When the zinc–zinc complex (ZnGa–ZnGa) in InGaZnO4 [P2/m] (Ga and Zn ordered in rows, charge -1, spin 1/2, about Cs symmetry, nucleus: Zn with 4 O at 1.96 to 2.04 Å, part of the defect, 2.04 Å from the atom with the most spin, mean of 2 alike) is calculated with DD-PBE0 on HSE06 geometries (remark: the isotropic part lacks core polarization), the isotropic ⁶⁷Zn hyperfine coupling a is -12.7 MHz and the axial ⁶⁷Zn hyperfine coupling b (A∥ = a + 2b) is -0.57 MHz.
We ran r2SCAN+rVV10 on Nb(OEt)5 adsorbed on hydroxylated α-Al2O3(0001), with 15.3 bridging OH per nm² (coverage 0.73 per nm², intact) and found that its shortest bond from adsorbate Nb to surface O is 2.23 Å, its shortest hydrogen bond (O-H···O, from the surface's H to the acceptor) is 1.74 Å and its largest change in Nb-O bond length on adsorption is 0.056 Å.
When MoO(C6H6)* on Mo(321) is calculated with rev-vdW-DF2 (remark: this method missed its lab check), the formation energy (against Mo(s), CH4(g), H2O(g) and H2(g)) is 2.22 eV.
When the nitrogen–hydrogen complex (N_i–H_i) in AlN (charge +1, spin 1/2, about C1 symmetry) is calculated with r2SCAN on HSE06 geometries, the net spin on all the Al atoms is 0.05 electrons, the net spin on all the H atoms is 0.01 electrons and the net spin on all the N atoms is 0.94 electrons.
When perovskite (SrTiO3)_4 containing 1 substitutional Ba at Sr positions ((001) film clamped to the lattice of LaNiO3, space group Cmm2) is calculated with DFT-LDA (remark: not checked against measurements; for one orientation of the dopants), the strain energy relative to the stress-free cell is 120.0 meV per formula unit, the mean in-plane stress (positive if tensile) is -10.4 GPa and the imposed biaxial strain (positive if tensile) is -3.11 %.
We ran LC-ωPBE-D3(BJ)/SMD//B3LYP-D4 on the aqueous cleavage of the Si-O bond of Si(OH)-O at a corner of the cage Si4O6, whose other corners bear H (a cluster model of SiO2) by water (3 further explicit waters, in pure water, associative path) (remark: this method missed its lab check) and found that its Gibbs energy barrier at 25 °C (largest rise from the reactants or any minimum reached first) is 61.4 kJ/mol and its log10 of the Eyring rate per bond in s⁻¹ (25 °C, in pure water) is 2.0.
When the complexation of aqueous Ti(OH)4(H2O)2 by C2H4O3 to form Ti(C2H3O3)(OH)3(H2O) plus 2 H2O (ligand, in any protonation state: glycolate) is calculated with ωB97M-V/SMD//B3LYP-D4 with 12 explicit outer waters plus a DLPNO-CCSD(T) correction found without them (remark: not checked against measurements, and ωB97M-V/SMD's mean absolute error on binding constants is 1.8 log units), the log10 of the equilibrium constant at 25 °C is 12.7.
We ran r2SCAN ΔSCF on r2SCAN+rVV10 geometries on a C atom (in C6H14NSi; bonded to 3 H and Si; one of 2 alike) of the adsorbed product of the step O-H* + SiMe3(NC4H8) → O-SiMe2(NC4H8)* + CH4 on hydroxylated α-cristobalite SiO2(101) (single silanols, 4.9 OH/nm²) (coverage 0.61 per nm²) (remark: its lab check passed, but had no case like this; the product may have lower forms) and found that its core-level C 1s binding energy (from the vacuum level of the adsorbate-free surface, calibrated to one measured line) is 289.92 eV.
We ran LAK on r2SCAN geometries on an O atom (neighbours Ga at 1.88 Å (which has 5 O), Ga at 1.89 Å (4 O), Ga at 1.90 Å (3 O); 2.93 Å from the defect) at an O vacancy (charge +1; the missing O was bonded to 1 In and 2 Ga; nearest metals Ga at 1.8 Å, Ga at 2.0 Å, In at 3.1 Å, Ga at 3.2 Å and Zn at 3.3 Å) in amorphous In-Ga-Zn-O (In:Ga:Zn = 1:4:1) (remark: not checked against measurements; a learned potential made the glass; this form is never the stable one in HSE06) and found that its isotropic ¹⁷O hyperfine coupling is -63.2 MHz, its principal ¹⁷O hyperfine value (smallest in size) is -55.0 MHz, its principal ¹⁷O hyperfine value (middle in size) is -55.1 MHz and its principal ¹⁷O hyperfine value (largest in size) is -79.4 MHz.
We ran r2SCAN + SOC + Boltzmann transport on MnP-type PdSi (remark: the same calculation in r2SCAN missed its lab check) and found that its phonon-limited resistivity at 673 K (along a) is 29.7 μΩ cm, its phonon-limited resistivity at 673 K (along b) is 41.8 μΩ cm, its phonon-limited resistivity at 673 K (along c) is 39.3 μΩ cm and its phonon-limited resistivity at 673 K (averaged over directions) is 36.1 μΩ cm.
When CH3 adsorbed on Ru(0001) precovered with 1.3 (EtCp) per nm² (1.59 nm² cell) is calculated with r2SCAN+rVV10//rev-vdW-DF2 (remark: the same calculation in rev-vdW-DF2 missed its lab check on clean surfaces), the adsorption energy (negative if bound) is -2.28 eV.
When an In atom (bonded to 5 O; to 6 O without the defect; 2.97 Å from the defect) at an O vacancy holding two H (charge +2; as one H on metal and a hydroxyl; the missing O was bonded to 3 In; nearest metals In at 1.8 Å, In at 2.2 Å, In at 2.3 Å, In at 3.7 Å and In at 3.7 Å) in amorphous In-Ga-O with In:Ga = 3:1 is calculated with DFT (r2SCAN) (remark: such values missed their lab check, which had only other elements; a learned potential made the glass), the quadrupole coupling C_Q of ¹¹⁵In is 234 MHz and the field-gradient asymmetry η is 0.61.
When interstitial F in Cu [Fm-3m] (most stable site, F taken from HF with release of H2) is calculated with r2SCAN+rVV10 on rescaled r2SCAN geometries (remark: not checked against measurements), the solution energy (without zero-point energy) is 3.07 eV and the solution energy (with zero-point energy from r2SCAN) is 3.01 eV.
When wurtzite-structure GaN containing 37.5 at.% magnesium and 12.5 at.% tungsten relative to total cations (stress-free, one quasi-random Ga24Mg18W6N48 cell) is calculated with hybrid DFT (HSE06) (remark: not checked against measurements), the static permittivity perpendicular to c (at fixed strain) is 11.28 and the static permittivity along c (at fixed strain) is 14.90.
We ran r2SCAN+rVV10 on wurtzite GaN with B on 16.7% of the cation sites ((0001) film at -3% biaxial strain, one quasi-random Ga40B8N48 cell) (remark: this method missed its lab check) and found that its optical permittivity perpendicular to c is 5.16 and its optical permittivity along c is 5.70.
When a substitutional iron impurity at the tungsten site (FeW) in 2H-WSe2 is calculated with r2SCAN+rVV10, the unpaired electrons (charge +1) is 1, the unpaired electrons (charge -1) is 3, the unpaired electrons (charge -2) is 4, the unpaired electrons (charge -3) is 5, the local moment on the Fe atom (charge +1, in its PAW sphere) is 1.48 μB and the local moment on the Fe atom (charge -1, in its PAW sphere) is 2.60 μB.
When the gas-phase reaction TiBr(NMe2)3 → TiBr(NMe2)2 + NMe2 is calculated with a collision-limit estimate on r2SCAN-D4//PBE0-D3(BJ) (remark: not checked against measurements), the log10 of an upper bound on the high-pressure rate constant in s⁻¹ (200 °C) is -15.6, the log10 of an upper bound on the high-pressure rate constant in s⁻¹ (300 °C) is -9.3 and the log10 of an upper bound on the high-pressure rate constant in s⁻¹ (400 °C) is -4.9.
When the gas-phase dissociative electron attachment e⁻ + ReO2(OMe) → ReO2⁻ + OCH3 is calculated with CCSD(T)//ωB97X-D3(BJ) (remark: not checked against measurements; some of this molecule's thresholds have a large triples correction), the thermochemical threshold energy at 0 K is 2.42 eV.
We ran DFT (r2SCAN) on interstitial Li in wurtzite GaN [P63mc] (charge +1) and found that its on-site force constant of Li (softest direction) is 5.7 eV/Å², its on-site force constant of Li (intermediate direction) is 8.9 eV/Å² and its on-site force constant of Li (stiffest direction) is 8.9 eV/Å².
We ran collision-limit rate theory on ωB97M-V//ωB97X-D3(BJ) on the vapor-phase abstraction reaction of BCl3 with hydrogen atoms producing BCl2 and HCl (remark: no saddle was found, and the real rate may be far lower) and found that its log10 of an upper bound on the reaction probability per collision (100 °C, high-pressure limit) is -8.3, its log10 of an upper bound on the reaction probability per collision (200 °C, high-pressure limit) is -6.1, its log10 of an upper bound on the reaction probability per collision (300 °C, high-pressure limit) is -4.7 and its log10 of an upper bound on the reaction probability per collision (400 °C, high-pressure limit) is -3.8.
When the perovskite phase of NaTaO3 ((001) film at +3% biaxial strain, space group Cc, pseudocubic axes a ≤ b, single domain at 0 K and fixed strain) is calculated with DFT-LDA (remark: the same calculation in r2SCAN+rVV10 missed its lab check; a very soft mode makes the permittivity uncertain normal to the film; the cell is polar, so this may be a frozen ferroelectric's response; the soft mode is very sensitive to the pseudopotentials), the mean static permittivity is 69.8, the static permittivity normal to the film is 64.1, the static permittivity along a is 72.4, the static permittivity along b is 72.8 and the static permittivity along c is 64.1.
We ran r2SCAN+rVV10 on WF6 on NH-terminated TiN(111), with 1 ML NH in the next-layer N sites (coverage 1.08 per nm², intact) (remark: an idealized termination) and found that its shortest nonbonded distance from adsorbate W to surface H is 3.22 Å and its largest change in W-F bond length on adsorption is 0.067 Å.
We ran LAK on r2SCAN geometries on a Zn atom (bonded to 4 O; 2.18 Å from the defect) at an O vacancy holding one H (charge +1; as H on metal; the missing O was bonded to 2 In, 1 Ga and 1 Zn; nearest metals In at 1.8 Å, Zn at 2.2 Å, Ga at 2.2 Å, In at 2.5 Å and Zn at 3.4 Å) in amorphous In-Ga-Zn-O (In:Ga:Zn = 1:3:6) (remark: such values missed their lab check; a learned potential made the glass; includes a lasting rearrangement of the glass) and found that its quadrupole coupling C_Q of ⁶⁷Zn is 25.4 MHz.
When the Cu⁺ + OAc + 2e⁻ product channel in the electron ionization of gas-phase Cu(OAc) is calculated with CCSD(T)//ωB97X-D3(BJ) (remark: not checked against measurements), the thermochemical threshold energy at 0 K is 11.43 eV.